DFT (PBEsol) run on C15 HfW2, neutral Hf vacancy (VHf), 24-atom simulation cell finished: mean outward shift of the defect site's first shell of neighbours = -0.003 Å, largest shift of a host atom = 0.005 Å
DFT (PBE) run on orthorhombic WGeSi (space group Fmm2, #42), neutral Si on the Ge site (SiGe) (next to 1 Ge, 4 Si and 5 W), 27-atom simulation cell finished: mean outward shift of the defect site's first shell of neighbours = -0.026 Å, largest shift of a host atom = 0.035 Å
DFT (PBE) run on monoclinic indium gallium aluminum nitride InGaAlN3 (space group Cm, #8), neutral N vacancy (VN) (next to 1 Ga and 3 In), 36-atom simulation cell finished: mean outward shift of the defect site's first shell of neighbours = -0.121 Å, largest shift of a host atom = 0.208 Å
DFT (r2SCAN) run on monoclinic ThFe4Al8 intermetallic (space group C2/m, #12), neutral Al vacancy (VAl) (10-fold site), 26-atom simulation cell finished: mean outward shift of the defect site's first shell of neighbours = -0.028 Å, largest shift of a host atom = 0.080 Å
rev-vdW-DF2 run on tetragonal tin lead oxide SnPbO2 (space group P4/nmm, #129), neutral Pb on the Sn site (PbSn), 32-atom simulation cell finished: mean outward shift of the defect site's first shell of neighbours = 0.079 Å, largest shift of a host atom = 0.079 Å
PBE+D3(BJ) run on trigonal WMoSSe3 (space group P3m1, #156), neutral S vacancy (VS), 24-atom simulation cell finished: mean outward shift of the defect site's first shell of neighbours = -0.047 Å, largest shift of a host atom = 0.054 Å
r2SCAN+D3(BJ) run on monoclinic NbSSe (space group Pm, #6), neutral Nb vacancy (VNb) (next to 4 S and 2 Se), 36-atom simulation cell finished: mean outward shift of the defect site's first shell of neighbours = -0.008 Å, largest shift of a host atom = 0.685 Å
DFT (PBEsol) run on monoclinic CdZn4SSe4 (space group Cm, #8), neutral Zn vacancy (VZn) (site 2 of 4), 30-atom simulation cell finished: mean outward shift of the defect site's first shell of neighbours = -0.142 Å, largest shift of a host atom = 0.153 Å
DFT (PBE) run on Cd2SSe (space group R-3m), neutral S vacancy, 28-atom cell finished: mean outward shift of the defect site's first shell of neighbours = 0.233 Å, largest shift of a host atom = 0.248 Å
DFT (PBEsol) run on orthorhombic ordered Ga0.125Al0.875 (space group Cmmm, #65), neutral Ga vacancy (VGa), 32-atom simulation cell finished: mean outward shift of the defect site's first shell of neighbours = -0.063 Å, largest shift of a host atom = 0.141 Å
DFT (PBE) run on InSb (space group Cmcm), neutral Sb-on-In antisite (site 1 of 2), 24-atom cell finished: mean outward shift of the defect site's first shell of neighbours = 0.021 Å, largest shift of a host atom = 0.370 Å
DFT (PBE) run on monoclinic ordered Ga0.8Al0.2Sb (space group Cm, #8), neutral Sb vacancy (VSb) (site 5 of 5), 30-atom simulation cell finished: mean outward shift of the defect site's first shell of neighbours = -0.318 Å, largest shift of a host atom = 0.609 Å